Simulation summary

Compound; Symmetry; Case; Theory; Remark; Result
InGaO₃; R3̄; Cd_Ga center, 1 in every 8 substituted; PBE; -; "net spin moment of the cell 0.999 μB; largest spin moment on one atom 0.100 μB"
Al₄As₃P; P4̄3m; neutral Hᵢ center, supercell of 32 atoms; TPSS; doubtful: the moment doesn't fit the electron count, so bands are partly filled on this k-mesh; "net spin moment of the cell 0.838 μB; largest spin moment on one atom 0.156 μB"
Li₃Al₂GaO₆; C2/m; neutral v_Li center (site 1 of 2), supercell of 48 atoms; PBEsol; doubtful; "net spin moment of the cell 0.457 μB; largest spin moment on one atom 0.050 μB"
Zr₂SiGeO₈; I4̄; neutral v_Zr center (site 2 of 2), supercell of 24 atoms; PBE; -; "net spin moment of the cell 3.999 μB; largest spin moment on one atom 0.636 μB"
wurtzite AlN; P63mc; Mg substituting for Al, under -0.5% of biaxial strain in the (0001) plane, 1 in 18; PBEsol; doubtful; net spin moment of the cell 0.926 μB
WSSe; P-6m2; Bi substituting for Se, 1 in 8; PBE+D3(BJ); doubtful: the moment doesn't fit the electron count, so bands are partly filled on this k-mesh; "net spin moment of the cell 0.748 μB; largest spin moment on one atom 0.085 μB"
Mg2GeSiN4; P21; Al substituting for Si, 1 in 4; PBEsol; doubtful: the moment doesn't fit the electron count, so bands are partly filled on this k-mesh; "net spin moment of the cell 0.870 μB; largest spin moment on one atom 0.117 μB"
K₂SnGeSb₂; P3m1; In_Sn center (site 1 of 2), 1 in every 8 substituted; r2SCAN; doubtful: the moment doesn't fit the electron count, so bands are partly filled on this k-mesh; "net spin moment of the cell 0.555 μB; largest spin moment on one atom 0.028 μB"
carbon; -; B_C center in a sheet, 1 in every 32 substituted; HSE06; doubtful; "net spin moment of the cell 0.500 μB; largest spin moment on one atom 0.031 μB"
MgZnO₂; P3m1; neutral v_Zn center (site 3 of 3), supercell of 36 atoms; vdW-DF-cx; -; "net spin moment of the cell 1.969 μB; largest spin moment on one atom 0.436 μB"
Pb5Sn3Se8; P2/m; neutral Se vacancy (site 3 of 5), 32-atom cell; PBEsol; doubtful; net spin moment of the cell 0.087 μB
indium monosulfide; R3m; neutral v_In center (site 1 of 2), supercell of 28 atoms; PBE+D3(BJ); doubtful; "net spin moment of the cell 0.240 μB; largest spin moment on one atom 0.022 μB"
MgZn₂O₃; P6₃mc; neutral v_Zn center (site 1 of 2), supercell of 36 atoms; AM05; doubtful: the moment doesn't fit the electron count, so bands are partly filled on this k-mesh; "net spin moment of the cell 1.854 μB; largest spin moment on one atom 0.337 μB"
demicheleite-(I) (bismuth sulfide iodide); -; neutral Bi_S center, supercell of 24 atoms; LDA; doubtful; "net spin moment of the cell 0.318 μB; largest spin moment on one atom 0.069 μB"
dipotassium disulfide; P6̄2m; Br_S center (site 2 of 2), 8.33% Br substitution; PBE0; doubtful; "net spin moment of the cell 1 μB; largest spin moment on one atom 0.506 μB"
Fe2Ni2AuCu; Pm; neutral Au vacancy, 36-atom cell; r2SCAN+rVV10; doubtful; net spin moment of the cell 43.87 μB
BeZnSe2; I-42d; In substituting for Zn, 1 in 8; RPBE; doubtful; "net spin moment of the cell 0.110 μB; largest spin moment on one atom 0.022 μB"
HfO2; P42/nmc; Y substituting for Hf, under +0.75% of biaxial strain in the (001) plane, 1 in 8; PBEsol; -; "net spin moment of the cell 0.931 μB; largest spin moment on one atom 0.047 μB"
WMoSe2Te2; P3m1; Bi substituting for Se (site 1 of 4), 1 in 16; optB86b-vdW; doubtful: the moment doesn't fit the electron count, so bands are partly filled on this k-mesh; "net spin moment of the cell 0.674 μB; largest spin moment on one atom 0.150 μB"
La₃Al₂GaO₉; P3̄m1; neutral v_La center (site 1 of 2), supercell of 45 atoms; PW91; doubtful; "net spin moment of the cell 0.007 μB; largest spin moment on one atom 0.000 μB"
Zr₂Sn₂S₇Se; P3m1; Sb_Sn center (site 1 of 2), 16.7% Sb substitution; PBE; doubtful; "net spin moment of the cell 0.125 μB; largest spin moment on one atom 0.020 μB"
Li₂TaNbO₆; R3; As_O center (site 1 of 2), 1 in every 24 substituted; PBEsol; -; "net spin moment of the cell 1 μB; largest spin moment on one atom 0.229 μB"
tungsten diselenide; P6₃/mmc; neutral Se_W center, biaxially strained by -1.2% in the (0001) plane, cell of 24 atoms; PBEsol0; doubtful; "net spin moment of the cell 0.500 μB; largest spin moment on one atom 0.116 μB"
Ta₃NbN₄O₄; Cm; C_N center (next to 1 Nb and 1 Ta), 25% C substitution; r2SCAN; -; "net spin moment of the cell 1 μB; largest spin moment on one atom 0.330 μB"
beta-Si3N4; P63/m; neutral N-on-Si antisite, 28-atom cell; PBE; doubtful; "net spin moment of the cell 0.498 μB; largest spin moment on one atom 0.137 μB"
SnSi₄C₅; P3m1; N_C center (site 3 of 5), 1 in every 15 substituted; PBE; doubtful; "net spin moment of the cell 0.121 μB; largest spin moment on one atom 0.005 μB"
Mo2STe3; P3m1; neutral Mo vacancy (next to 3 S and 3 Te), 24-atom cell; rev-vdW-DF2; doubtful; "net spin moment of the cell 0.374 μB; largest spin moment on one atom 0.064 μB"
LaSi₂NbO₈; I4̄m2; Ga_Si center (site 2 of 2), 1 in every 8 substituted; PBEsol; doubtful: the moment doesn't fit the electron count, so bands are partly filled on this k-mesh; "net spin moment of the cell 0.531 μB; largest spin moment on one atom 0.029 μB"
H12CrN4Cl2I; C2/m; Br substituting for Cl, 1 in 4; PBEsol; -; "net spin moment of the cell 6 μB; largest spin moment on one atom 2.852 μB"
WMoS₃Se; P3m1; Sb_Mo center, 1 in every 4 substituted; HSEsol; doubtful; net spin moment of the cell 1 μB
CrReO₄; P4̄3m; N_O center, 12.5% N substitution; r2SCAN+rVV10; -; "net spin moment of the cell 9 μB; largest spin moment on one atom 3.161 μB"
CaHgOS; P6₃mc; F_O center, ε_biaxial = +1.6%, strain plane (0001) in the ordered-cell basis, F doping level 25%; HSE06; doubtful; "net spin moment of the cell 0.118 μB; largest spin moment on one atom 0.014 μB"